First-principles data

densified amorphous SiO2 network, one CH4 molecule by transition-state theory on rev-vdW-DF2 on r²SCAN+rVV10 geometries (remark: not checked against measurements; the glass is a bond-switching model; uncertain by an order of magnitude or more; a real film may be far more permeable) → log10 of the permeability in mol/(m s Pa) (dilute gas, 25 °C, median over 5 cells) -64.7, log10 of the permeability in mol/(m s Pa) (dilute gas, 200 °C, median over 5 cells) -46.5, log10 of the permeability in mol/(m s Pa) (dilute gas, 400 °C, median over 5 cells) -37.3, log10 of the permeability in mol/(m s Pa) (dilute gas, 900 °C, median over 5 cells) -27.9